First-principles data

[r2SCAN] ScYN₂ (space group R-3m): K0 = 187 GPa
[r²SCAN+rVV10] TaIrTe4 (space group Cm): K0 = 39 GPa
[r2SCAN] IrRu₄La₂B₄ (space group Fmmm): K0 = 187 GPa
[r2SCAN] Ir₂CeB₂C (space group I4/mmm): K0 = 238 GPa
[r2SCAN] Au₃La₂Sb (space group Fmmm): K0 = 80 GPa
[r2SCAN] SnRu₆Sc₅ (space group Cmmm): K0 = 161 GPa
[r²SCAN+rVV10] AuRhBa₂As₂ (space group P-6m2): K0 = 69 GPa
[r2SCAN] Ag3AuZn (space group C2/m): K0 = 111 GPa